Calculated properties

amorphous SiC:H dielectric whose H atomic fraction is 42% (represented by Si₄₀C₄₄H₆₀), reaction Si-Si + NH3 → Si-NH2 + H-Si of one molecule with one Si-Si bond, at one 2.39 Å bond picked for a low product, with the attacked Si bonded to 1 H, 2 C and 1 Si, and the leaving Si to 2 C and 2 Si at angles of 95°, 115° and 130° to the bond, in the product | r2SCAN+rVV10 (remark: the glass is a bond-switching model) | distance from the attacked Si to the leaving Si 3.41 Å | distance from the attacked Si to the molecule's N 1.71 Å | distance from the molecule's N to the transferred H 3.04 Å | distance from the leaving Si to the transferred H 1.48 Å